DD-RSH-CAM run on alpha-Si3N4, Mn replacing Si, substitutional on Wyckoff letter c (multiplicity 6), nitrogen coordination number 4, mean neighbour distance 1.74 Å (remark: this charge state isn't settled) finished: nearest-neighbour distance dNN of Mn (neighbour: N), charge +3 = 1.79 Å, off-center displacement of Mn (charge state +3) = 0.20 Å, nearest-neighbour distance dNN of Mn (neighbour: N), charge +1 = 1.79 Å, off-center displacement of Mn (charge state +1) = 0.16 Å, nearest-neighbour distance dNN of Mn (neighbour: N), charge 0 = 1.78 Å, off-center displacement of Mn (charge state 0) = 0.14 Å
r2SCAN run on wurtzite AlN, Mn interstitial defect (remark: this charge state isn't settled) finished: nearest-neighbour distance dNN of Mn (neighbour: N), charge +2 = 2.07 Å, nearest-neighbour distance dNN of Mn (neighbour: N), charge 0 = 2.05 Å
HSE06 run on h-BN, Mn replacing B finished: nearest-neighbour distance dNN of Mn (neighbour: N), charge +1 = 1.76 Å, off-center displacement of Mn (charge state +1) = 0.95 Å, nearest-neighbour distance dNN of Mn (neighbour: N), charge 0 = 1.80 Å, off-center displacement of Mn (charge state 0) = 1.04 Å, nearest-neighbour distance dNN of Mn (neighbour: N), charge -1 = 1.92 Å, off-center displacement of Mn (charge state -1) = 1.15 Å